Calculated properties

| Crystal | Case | Functional | Remark | O 1s binding energy shift in the initial-state approximation, relative to the O mean in the pristine film [eV] | Initial-state O 1s core-level binding energy shift relative to the same atom in the defect-free structure [eV] |
|---|---|---|---|---|---|
| amorphous InGaZnO4 of low density (5.24 g/cm³) | O atom (of a hydroxyl; neighbours Ga at 1.88 Å (which has 4 O), In at 2.15 Å (5 O); H at 0.993 Å; 0.99 Å from the defect) at an O vacancy holding two H (charge +2; as one H on metal and a hydroxyl; the missing O was bonded to 2 In and 2 Zn; nearest metals Zn at 1.9 Å, Zn at 2.0 Å, In at 2.3 Å, In at 2.7 Å and Ga at 3.5 Å) | DFT-r2SCAN | not checked against measurements; a learned potential made the glass; without the cell's charged background, about 0.2 eV higher per unit of positive charge; with the core hole its sign may differ | 0.40 | 0.38 |